- GaP (space group F-43m), Si substituting for Ga at the Ga-core 60° perfect dislocation, Burgers vector 1/2⟨110⟩, line along ⟨110⟩, glide plane (111), core structure: glide set, with a 5/7 ring and a single period, one defect per 15.4 Å of line: DFT (r2SCAN) distance between silicon and its closest atom in the bulk, charge +1 2.29 angstrom, net charge on the silicon atom from Löwdin population analysis, for the bulk defect with total charge +1 0.47 e